Formula, Space group, Case, Functional, Remark, Result
CsPdO6Br, P312, on the lattice of CsPdO6I, SevenNet-l3i5 (machine-learned potential), -, elastic stiffness constant C44 6.86 GPa; Voigt-Reuss-Hill Poisson ratio ν_VRH 0.307; polycrystalline longitudinal elastic wave velocity v_l 3.691 km/s; polycrystalline transverse sound velocity 1.949 km/s; elastic Debye temperature θ_D 245.5 K
Pd5SnPb, P4/mmm, -, PET-OMAD-S (machine-learned potential), -, elastic stiffness constant C44 61.46 GPa; Voigt-Reuss-Hill Poisson ratio ν_VRH 0.346; polycrystalline longitudinal elastic wave velocity v_l 4.152 km/s; polycrystalline transverse sound velocity 2.015 km/s; elastic Debye temperature θ_D 259.8 K
Ca4N2Se, Cmcm, -, SevenNet-0 (machine-learned potential), -, compression modulus 60 GPa
Y2Co6Al3B, P-6m2, uniaxial [0001] strain of -2%, r2SCAN, doubtful, net spin moment 0.30 μ_B/atom